(111) MnCo₂Rh surface [F-43m] / r²SCAN / surface energy 1.95 J/m2
(111) Y₄MgFe surface [F-43m] / r²SCAN / surface energy 0.98 J/m2